First-principles data

At the optPBE-vdW level, a thin film exposing the (001) face of Ir2In5 (thickness ~11 Å, La replacing the outermost In atoms) shows a density of states N(E) averaged over approximately EF ± 0.2 eV of 0.412 states/eV per atom.
According to HSE06, the (010) facet of PtSn4-type IrSn4 (t_film = 17.2 Å) (remark: doubtful) has a density of states N(E) averaged over approximately EF ± 0.2 eV of 0.256 states/eV per atom.
According to mBEEF, Pt2Ag3 (#139) has a density of states N(E) averaged over approximately EF ± 0.2 eV of 0.444 states/eV per atom.
According to HSE06, the (010) facet of Hf2TiMoN2 (#38) (t_film = 7.5 Å) has a density of states N(E) averaged over approximately EF ± 0.2 eV of 0.367 states/eV per atom.